rhombohedral CsBiSSe (R3m, no. 160) was studied in MACE-MPA-0 (machine-learned potential), where its elastic constant C44 equals 17.51 GPa, its Poisson's ratio (Hill average) equals 0.278, its longitudinal speed of sound in a polycrystal equals 3.138 km/s, its transverse speed of sound in a polycrystal equals 1.739 km/s and its elastic Debye temperature equals 178.9 K. Within SevenNet-0 (machine-learned potential), tetragonal SrIrCoSi2 (I-4m2, no. 119) is found to have an elastic constant C44 of 39.08 GPa, a Poisson's ratio (Hill average) of 0.317, a longitudinal speed of sound in a polycrystal of 4.260 km/s, a transverse speed of sound in a polycrystal of 2.203 km/s and an elastic Debye temperature of 282.2 K. LaScHfPt2 (F222) was studied in PET-OMat-S (machine-learned potential), where its elastic constant C44 equals 15.73 GPa, its Poisson's ratio (Hill average) equals 0.395, its longitudinal speed of sound in a polycrystal equals 3.540 km/s, its transverse speed of sound in a polycrystal equals 1.476 km/s and its elastic Debye temperature equals 174.2 K. tetragonal ZrPt5Zn4 (P4/mmm, no. 123) was studied in PET-OMAD-S (machine-learned potential), where its elastic constant C44 equals 88.07 GPa, its Poisson's ratio (Hill average) equals 0.350, its longitudinal speed of sound in a polycrystal equals 4.152 km/s, its transverse speed of sound in a polycrystal equals 1.996 km/s and its elastic Debye temperature equals 273.1 K. tetragonal MgGa2SnAs4 (I-42m, no. 121) was studied in SevenNet-l3i5+D3(BJ) (machine-learned potential), where its elastic constant C44 equals 22.41 GPa, its Poisson's ratio (Hill average) equals 0.351, its longitudinal speed of sound in a polycrystal equals 4.107 km/s, its transverse speed of sound in a polycrystal equals 1.970 km/s and its elastic Debye temperature equals 224.7 K. Within PET-MAD-S 1.6+D3(BJ) (machine-learned potential), tetragonal SnTiO3 (P4mm, no. 99) is found to have an elastic constant C44 of 31.23 GPa, a Poisson's ratio (Hill average) of 0.246, a longitudinal speed of sound in a polycrystal of 4.594 km/s, a transverse speed of sound in a polycrystal of 2.667 km/s and an elastic Debye temperature of 374.1 K. Within PBEsol, rhombohedral IrPt3Sb8 (R-3, no. 148) is found to have an elastic constant C44 of 64.70 GPa and a Poisson's ratio (Hill average) of 0.318. Within PET-OMat-S (machine-learned potential), hexagonal Sc2Fe3Al (P63/mmc, no. 194) is found to have an elastic constant C44 of 44.53 GPa, a Poisson's ratio (Hill average) of 0.246, a longitudinal speed of sound in a polycrystal of 5.612 km/s, a transverse speed of sound in a polycrystal of 3.258 km/s and an elastic Debye temperature of 438.2 K. Within MACE-MPA-0 (machine-learned potential), YZnSbO (P4/nmm) is found to have an elastic constant C44 of 14.15 GPa and a Poisson's ratio (Hill average) of 0.370. rhombohedral ordered PbSnSe0.5Te1.5 (R-3m, no. 166) was studied in PET-OMat-S (machine-learned potential), where its elastic constant C44 equals 33.73 GPa, its Poisson's ratio (Hill average) equals 0.287, its longitudinal speed of sound in a polycrystal equals 3.042 km/s, its transverse speed of sound in a polycrystal equals 1.662 km/s and its elastic Debye temperature equals 172.4 K. WRh (P4/mmm) was studied in PET-OMAD-S (machine-learned potential), where its elastic constant C44 equals 170.4 GPa, its Poisson's ratio (Hill average) equals 0.280, its longitudinal speed of sound in a polycrystal equals 5.291 km/s, its transverse speed of sound in a polycrystal equals 2.923 km/s and its elastic Debye temperature equals 398.2 K. tetragonal IrCu (P4/nmm, no. 129) was studied in PET-OMat-S (machine-learned potential), where its elastic constant C44 equals 120.7 GPa, its Poisson's ratio (Hill average) equals 0.291, its longitudinal speed of sound in a polycrystal equals 4.650 km/s, its transverse speed of sound in a polycrystal equals 2.526 km/s and its elastic Debye temperature equals 353.7 K. Within MACE-MPA-0 (machine-learned potential), V3Ni2 (I4/mmm) is found to have an elastic constant C44 of 102.3 GPa, a Poisson's ratio (Hill average) of 0.385, a longitudinal speed of sound in a polycrystal of 5.542 km/s, a transverse speed of sound in a polycrystal of 2.393 km/s and an elastic Debye temperature of 349.3 K. Zn2PBr (I-42d) was studied in PBEsol, where its elastic constant C44 equals 25.45 GPa, its Poisson's ratio (Hill average) equals 0.325, its longitudinal speed of sound in a polycrystal equals 4.114 km/s, its transverse speed of sound in a polycrystal equals 2.095 km/s and its elastic Debye temperature equals 246.2 K. tetragonal Sc3MnNi2 (P4/mmm, no. 123) was studied in MACE-MPA-0 (machine-learned potential), where its elastic constant C44 equals 40.24 GPa, its Poisson's ratio (Hill average) equals 0.270, its longitudinal speed of sound in a polycrystal equals 4.750 km/s, its transverse speed of sound in a polycrystal equals 2.668 km/s and its elastic Debye temperature equals 348.1 K. Within MACE-MPA-0 (machine-learned potential), W2PtAl3 (R-3m) is found to have an elastic constant C44 of 77.98 GPa, a Poisson's ratio (Hill average) of 0.394, a longitudinal speed of sound in a polycrystal of 5.377 km/s, a transverse speed of sound in a polycrystal of 2.247 km/s and an elastic Debye temperature of 311.3 K. Within PET-OMat-S (machine-learned potential), tetragonal Y5ScCu4 (P4/mmm, no. 123) is found to have an elastic constant C44 of 35.42 GPa, a Poisson's ratio (Hill average) of 0.289, a longitudinal speed of sound in a polycrystal of 4.224 km/s, a transverse speed of sound in a polycrystal of 2.301 km/s and an elastic Debye temperature of 271.0 K. tetragonal Ti4Ag3 (I4/mmm, no. 139) was studied in PET-OMat-S (machine-learned potential), where its elastic constant C44 equals 59.67 GPa, its Poisson's ratio (Hill average) equals 0.328, its longitudinal speed of sound in a polycrystal equals 4.600 km/s, its transverse speed of sound in a polycrystal equals 2.330 km/s and its elastic Debye temperature equals 300.0 K. tetragonal LaNiRhSn2 (P4/nmm, no. 129) was studied in PET-OMat-S (machine-learned potential), where its elastic constant C44 equals 39.19 GPa, its Poisson's ratio (Hill average) equals 0.338, its longitudinal speed of sound in a polycrystal equals 4.156 km/s, its transverse speed of sound in a polycrystal equals 2.057 km/s and its elastic Debye temperature equals 248.3 K. Zn3Tl2Se6 (R3) was studied in PBEsol, where its elastic constant C44 equals 14.49 GPa, its highest zone-centre vibration of the computed cell equals 233.2 cm⁻¹, its Poisson's ratio (Hill average) equals 0.301, its longitudinal speed of sound in a polycrystal equals 3.244 km/s, its transverse speed of sound in a polycrystal equals 1.732 km/s and its elastic Debye temperature equals 196.1 K. La5Y3S8 (R-3m) was studied in PET-MAD-S 1.6+D3(BJ) (machine-learned potential), where its elastic constant C44 equals 65.15 GPa and its Poisson's ratio (Hill average) equals 0.289. Within PET-MAD-S 1.6 (machine-learned potential), tetragonal copper gallium selenide (I-42m, no. 121) is found to have an elastic constant C44 of 1.20 GPa and a Poisson's ratio (Hill average) of 0.364. tetragonal NiCo3Al2 (P4/mmm, no. 123) was studied in PET-OMat-S (machine-learned potential), where its elastic constant C44 equals 142.3 GPa and its Poisson's ratio (Hill average) equals 0.293. Ba4Zn3F14 (P-62m) was studied in SevenNet-0+D3(BJ) (machine-learned potential), where its elastic constant C44 equals 24.62 GPa, its highest zone-centre vibration of the computed cell equals 442.0 cm⁻¹, its Poisson's ratio (Hill average) equals 0.334, its longitudinal speed of sound in a polycrystal equals 4.325 km/s, its transverse speed of sound in a polycrystal equals 2.159 km/s and its elastic Debye temperature equals 286.9 K. tetragonal ScGeNbO6 (P42nm, no. 102) was studied in MACE-MPA-0 (machine-learned potential), where its elastic constant C44 equals 86.12 GPa and its Poisson's ratio (Hill average) equals 0.282. Within PET-OMat-S (machine-learned potential), trigonal Pt5Cu7 (P3m1, no. 156) is found to have an elastic constant C44 of 49.84 GPa and a Poisson's ratio (Hill average) of 0.329. Within MACE-MPA-0 (machine-learned potential), ScMo2Al4 (I4/mmm) is found to have an elastic constant C44 of 48.87 GPa, a Poisson's ratio (Hill average) of 0.275, a longitudinal speed of sound in a polycrystal of 6.555 km/s, a transverse speed of sound in a polycrystal of 3.649 km/s and an elastic Debye temperature of 472.2 K. Within SevenNet-l3i5 (machine-learned potential), tetragonal Ho2PdZn (P4/mmm, no. 123) is found to have an elastic constant C44 of 16.59 GPa, a Poisson's ratio (Hill average) of 0.389, a longitudinal speed of sound in a polycrystal of 3.326 km/s, a transverse speed of sound in a polycrystal of 1.420 km/s and an elastic Debye temperature of 170.5 K. tetragonal Fe6Co4PtNi (P4mm, no. 99) was studied in SevenNet-0 (machine-learned potential) (remark: doubtful: it relaxed to a cell whose proportions differ from the given one's by over 8%), where its elastic constant C44 equals 78.00 GPa and its Poisson's ratio (Hill average) equals 0.310. Within PBEsol, tetragonal Mg2Rh2Zn (P4/mbm, no. 127) is found to have an elastic constant C44 of 53.02 GPa, a Poisson's ratio (Hill average) of 0.329, a longitudinal speed of sound in a polycrystal of 4.988 km/s, a transverse speed of sound in a polycrystal of 2.516 km/s and an elastic Debye temperature of 333.8 K. hexagonal Rb2NaAs (P63/mmc, no. 194) was studied in PBEsol, where its elastic constant C44 equals 9.24 GPa, its Poisson's ratio (Hill average) equals 0.247, its longitudinal speed of sound in a polycrystal equals 2.889 km/s, its transverse speed of sound in a polycrystal equals 1.675 km/s and its elastic Debye temperature equals 169.0 K. Within PET-OMat-S+D3(BJ) (machine-learned potential), GeSbSe3 (R-3) is found to have an elastic constant C44 of 12.10 GPa, a highest zone-centre vibration of the computed cell of 305.6 cm⁻¹ and a Poisson's ratio (Hill average) of 0.278.